Simulation summary

Formula & Space group & System & Functional & Remark & Result \\
\hline
splitting of surface-bound SiHCl3 into adsorbed SiCl3 and one hydrogen adatom on the silicon-terminated (112) face of tetragonal MoSi2 precovered with 6.5 bromine atoms per square nanometer & - & periodic surface cell of 1.24 square nanometres & harmonic transition-state theory on r2SCAN+rVV10//rev-vdW-DF2 & the same calculation in rev-vdW-DF2 missed its lab check on clean surfaces' barriers; the surface itself rearranges; the layer rearranges into a lower form than its reference; the layer has a lower arrangement that the search missed; counts from the reactant's rearranged layer; the top may be too high, as its layer is in a higher form than the reactant's; may be too fast, as any rise to the separated fragments isn't counted & 200 °C forward rate constant, log10(k/s⁻¹) -3.5; 300 °C forward rate constant, log10(k/s⁻¹) -0.8; 400 °C forward rate constant, log10(k/s⁻¹) 1.1 \\
wurtzite ZnO & P63mc & Au on Zn's site, in its lowest form at each charge & HSE & not checked against measurements & ε(+/0) − Ev 1.05 eV; rate of change with pressure of ET − EV for the (+1/0) level -31 meV/GPa; linear pressure coefficient of E_CBM − ε(+1/0) 47 meV/GPa \\
intermediate in the aqueous cleavage of the Si-O bond of Si(CH3)2(OH)-OSi(OH)3 (a cluster model of a low-k organosilicate) by HF2⁻ with NH4⁺ & - & 3 further explicit waters, etchant at 1 mol/L, its parts already together, associative path; at this point: adduct & B3LYP-D4/C-PCM & - & length of the Si–O bond to the leaving group 1.670 Å; length of the new Si-F bond 1.886 Å; angle subtended at the central atom by the added group and the leaving group 87 degrees \\
HfSiO4 & I41/amd, tetragonal & cobalt interstitial defect (Co_i), most stable configuration on the diffusion path & r²SCAN & a rival form or path lies close; the supercell may bias an open shell's anisotropy; not checked against measurements & P_min (q = 0), lowest principal value of the elastic dipole tensor Pij (P > 0 for expansion) 5.6 eV; second-largest principal component of the elastic dipole tensor for charge state 0 (positive if the defect expands the lattice) 9.4 eV; P1 in the 0 charge state (elastic dipole principal values ordered P1 ≥ P2 ≥ P3, positive for dilatation of the crystal) 16.0 eV \\